| compound | symmetry | method | highest plasma frequency [eV] | ratio of the highest to the middle plasma frequency |
|---|---|---|---|---|
| Ba$_3$N$_3$Re | P6$_3$/m | r2SCAN+rVV10 | 1.59 | 1.3 |
| NiTaTe$_5$ | Cmcm | r2SCAN+rVV10 | 4.13 | 1.5 |
| HoMo6S8 | R-3 | r2SCAN+rVV10 | 2.19 | 2.0 |
| Pd3Tl2Bi | P6/mmm | r2SCAN+rVV10 | 6.70 | 1.4 |
| IrPt$_3$Sr$_4$ | P-3m1 | r2SCAN+rVV10 | 4.34 | 2.0 |
| NiNbTe5 | Cmcm | r2SCAN+rVV10 | 4.05 | 1.5 |
| B$_4$NdOs$_4$ | P4$_2$/n | r2SCAN+rVV10 | 2.12 | 1.1 |
| Mo$_3$RaSe$_3$ | P6$_3$/m | r2SCAN+rVV10 | 4.30 | 6.7 |
| Ba$_3$Ge$_3$I$_2$ | C2/m | r2SCAN+rVV10 | 2.54 | 1.4 |
| Ge$_3$LaV | P6$_3$/mmc | r2SCAN+rVV10 | 0.78 | 1.0 |
| GeN$_2$SnSr$_3$ | P2$_1$/m | r2SCAN+rVV10 | 3.73 | 5.1 |
| BiPd | P6$_3$/mmc | r2SCAN+rVV10 | 7.37 | 1.0 |
| PdNb2Se5 | C2/m | r2SCAN+rVV10 | 1.14 | 1.1 |